First-principles data

Within a photodiode's simulation (drift-diffusion, with HSE06's gap and AMSET on r2SCAN's bands), AuAsS [Pca21, no. 29] is found to have a bandwidth (BW) as a photodiode of 21.90 GHz, a bandwidth × quantum efficiency of 21.90 GHz and a photocurrent density at saturation of 1754.9 A/cm².

GeSiO4 [P3121, no. 152] (wavelength: 193, thickness: 2000, diameter: 80, bias: 5, gap: HSE06, bands: semilocal) was studied in a photodiode's simulation (drift-diffusion, with HSE06's gap and AMSET on r2SCAN's bands) (remark: for evenly absorbed light, since the calculation absorbs none), where its bandwidth (BW) as a photodiode equals 0.45 GHz and its photocurrent density at saturation equals 73.6 A/cm².

Within a photodiode's simulation (drift-diffusion, with G0W0's gap and AMSET on r2SCAN's bands), cubic pyrochlore yttrium pyrogermanate (wavelength: 193, thickness: 2000, diameter: 50, bias: 3, gap: G0W0, bands: semilocal) is found to have a bandwidth (BW) as a photodiode of 8.65 GHz, a quantum efficiency at a wavelength of 193 nm of 100 %, a bandwidth × quantum efficiency of 8.65 GHz and a photocurrent density at saturation of 1275.3 A/cm².

Ba2CuO2Cl [R-3m, no. 166] was studied in a photodiode's simulation (drift-diffusion, with HSE06's gap and AMSET on r2SCAN's bands), where its bandwidth (BW) as a photodiode equals 0.34 GHz, its bandwidth × quantum efficiency equals 0.34 GHz, its photocurrent density at saturation equals 22.6 A/cm² and its quantum efficiency at a wavelength of 248 nm equals 100 %.

Within a photodiode's simulation (drift-diffusion, with HSE06's gap and AMSET on r2SCAN's bands), CuMg2GaSe4 [I-42m] is found to have a bandwidth (BW) as a photodiode of 23.27 GHz, a bandwidth × quantum efficiency of 23.27 GHz, a photocurrent density at saturation of 1590.4 A/cm² and a quantum efficiency at a wavelength of 213 nm of 100 %.

Ba3Sc2O5Cl2 [I4/mmm, no. 139] was studied in a photodiode's simulation (drift-diffusion, with HSE06's gap and AMSET on r2SCAN's bands), where its bandwidth (BW) as a photodiode equals 2.53 GHz, its bandwidth × quantum efficiency equals 2.53 GHz, its photocurrent density at saturation equals 353.1 A/cm² and its quantum efficiency at a wavelength of 193 nm equals 100 %.

Ba2GeTe2Se2 [P21/m, no. 11] was studied in a photodiode's simulation (drift-diffusion, with HSE06's gap and AMSET on r2SCAN's bands), where its bandwidth (BW) as a photodiode equals 0.86 GHz, its bandwidth × quantum efficiency equals 0.86 GHz, its photocurrent density at saturation equals 44.6 A/cm² and its quantum efficiency at a wavelength of 355 nm equals 100 %.

Within a photodiode's simulation (drift-diffusion, with HSE06's gap and AMSET on r2SCAN's bands), TlSbP2S6 [P21, no. 4] is found to have a bandwidth (BW) as a photodiode of 0.30 GHz, a bandwidth × quantum efficiency of 0.30 GHz, a photocurrent density at saturation of 34.1 A/cm² and a quantum efficiency at a wavelength of 355 nm of 100 %.

ZrGeTe4 [Cmc21] (wavelength: 620, thickness: 100, diameter: 5, bias: 1.2, gap: HSE06, bands: hse06) was studied in a photodiode's simulation (drift-diffusion, with HSE06's gap and carriers and r2SCAN+rVV10's spectrum), where its bandwidth (BW) as a photodiode equals 100.55 GHz, its quantum efficiency at a wavelength of 620 nm equals 86 %, its bandwidth × quantum efficiency equals 86.1012 GHz and its photocurrent density at saturation equals 109515 A/cm².

Within a photodiode's simulation (drift-diffusion, with HSE06's gap and AMSET on r2SCAN's bands), the silver bismuth oxide Ag5BiO4 [P21/c, no. 14] is found to have a bandwidth (BW) as a photodiode of 0.17 GHz, a bandwidth × quantum efficiency of 0.17 GHz, a photocurrent density at saturation of 11.2 A/cm² and a quantum efficiency at a wavelength of 248 nm of 100 %.

the magnesium mercury telluride MgHgTe2 [I-42d, no. 122] (wavelength: 355, thickness: 2000, diameter: 80, bias: 5, gap: HSE06, bands: hse06) was studied in a photodiode's simulation (drift-diffusion, with HSE06's gap and carriers and r2SCAN's spectrum), where its bandwidth (BW) as a photodiode equals 7.11 GHz, its quantum efficiency at a wavelength of 355 nm equals 100 %, its bandwidth × quantum efficiency equals 7.11 GHz and its photocurrent density at saturation equals 519.0 A/cm².

Within a photodiode's simulation (drift-diffusion, with HSE06's gap and AMSET on r2SCAN's bands), wurtzite beryllium oxide [P63mc, no. 186] (remark: for evenly absorbed light, since the calculation absorbs none) is found to have a bandwidth (BW) as a photodiode of 14.53 GHz and a photocurrent density at saturation of 2709.6 A/cm².

the rubidium silver zirconium sulfide RbAgZrS3 [P21/m, no. 11] was studied in a photodiode's simulation (drift-diffusion, with HSE06's gap and carriers and r2SCAN+rVV10's spectrum) (remark: for evenly absorbed light, since the calculation absorbs none), where its bandwidth (BW) as a photodiode equals 1.39 GHz and its photocurrent density at saturation equals 390.2 A/cm².

Within a photodiode's simulation (drift-diffusion, with HSE06's gap and AMSET on r2SCAN's bands), CaTe3O8 [C2/c, no. 15] is found to have a bandwidth (BW) as a photodiode of 8.56 GHz, a bandwidth × quantum efficiency of 8.56 GHz, a photocurrent density at saturation of 1477.7 A/cm² and a quantum efficiency at a wavelength of 193 nm of 100 %.

Within a photodiode's simulation (drift-diffusion, with HSE06's gap and carriers and r2SCAN's spectrum), Ag2CdSnTe4 [I-4] (wavelength: 980, thickness: 1500, diameter: 30, bias: 3, gap: HSE06, bands: hse06) is found to have a bandwidth (BW) as a photodiode of 27.06 GHz, a quantum efficiency at a wavelength of 980 nm of 100 %, a bandwidth × quantum efficiency of 27.04 GHz and a photocurrent density at saturation of 2631.4 A/cm².

monoclinic gallium telluride [C2/m, no. 12] was studied in a photodiode's simulation (drift-diffusion, with HSE06's gap and AMSET on r2SCAN's bands), where its bandwidth (BW) as a photodiode equals 27.87 GHz, its bandwidth × quantum efficiency equals 26.92 GHz and its photocurrent density at saturation equals 4680.7 A/cm².